First-principles data

the reaction AcOH(g) + e⁻ → CH₃CO⁺(g) + OH⁻(g) + e⁻ (parent molecule: acetic acid) was studied in CCSD(T)//ωB97X-D3(BJ) (remark: not checked against measurements), where its thermodynamic energy threshold E_thr at 0 K equals 9.78 eV.